DFT results

RhIr2Fe (I-4m2, no. 119), (100) surface plane, film 3.8 angstroms in thickness | r²SCAN | average DOS within approximately ±0.2 eV of the Fermi level 1.086 states/eV per atom | DOS spin polarization near EF -4.64 % | max. atomic spin moment ms 3.349 μB
BaCaAu2Sb2 (P-3m1), neutral Ba vacancy, 24-atom cell, from the pure elements | r²SCAN | ΔEf 3.8 eV
In3Fe13 (Amm2, no. 38) | r²SCAN | net magnetic moment μ 2.2 Bohr magnetons per atom
CrWV3 (C2/m, no. 12), (110) surface plane, film 8.7 angstroms in thickness | HISS | calculated band-gap energy 0.0 eV
rhombohedral Bi2Te3 (R-3m, no. 166) | HSE06 | calculated widest band gap in the vicinity of the Fermi level 0.865 eV | calculated E_LUMO − E_HOMO 0.865 eV [lab value: band gap 0.15 eV (300 K)]
In2Cu6Au (C2/m, no. 12) | PET-OMat-S (machine-learned potential) | G_Hill 26.14 GPa | E_VRH 72.78 GPa | highest Γ-point phonon frequency of the simulation cell 191.8 cm⁻¹ | Poisson's ratio from the Hill-averaged bulk and shear moduli 0.392 | longitudinal sound speed in the polycrystalline material 3.810 km s⁻¹ | polycrystalline transverse sound velocity 1.606 km s⁻¹
Cs2SeCl6 (Fm-3m), (110) surface, 10.9 Å film | MS0 | ionization potential 6.8 eV
Mo5W4 (I4/mmm, no. 139), (110) surface plane, film 13.3 angstroms in thickness | r²SCAN | calculated band-gap energy 0.0 eV
FrAsTeO6 (P312, no. 149), neutral missing oxygen atom, 27-atom cell, μi = μi(pure element) | SCAN+rVV10 (remark: doubtful: it includes the strain energy of another functional's geometry) | ΔEf 2.4 eV
CsCaMnCl6 (C2), Se substituting for Cl (site 1 of 3), 1 in 18 | PBEsol+DMFT | highest long-lived on-site d-electron moment in the paramagnetic (PM) phase 4.765 μB | max. d-shell μ_inst 4.789 μB
Cu2YCa2 (P4/mbm, no. 127), neutral missing yttrium atom, 30 atoms/cell | r²SCAN | average outward breathing displacement of the defect's nearest neighbours 0.173 angstrom | largest atomic shift in the host crystal 0.254 angstrom
IrNbTa2 (P4_2/mmc, no. 131), substitutional platinum on the iridium site, 1 in every 8 substituted | MACE-MPA-0 (machine-learned potential) | substitution energy E_sub 0.0 eV